With DFT-r2SCAN, we obtain for SiO2 [P3121] (α-quartz structure, in shear on (01-11) along [2-1-10], other stresses relaxed) (remark: the indices depend on the axes' setting, which may be turned 180° about c from the usual one) a length of the most stretched Si–O bond at 17.5% shear strain of 1.631 Å, a length of the most stretched Si–O bond at 21% shear strain of 1.639 Å, a length of the most stretched Si–O bond at 24.5% shear strain of 1.649 Å, a length of the most stretched Si–O bond at 28% shear strain of 1.661 Å, a length of the most stretched Si–O bond at 29.8% shear strain of 1.668 Å and a length of the most stretched Si–O bond at 31.5% shear strain of 1.677 Å.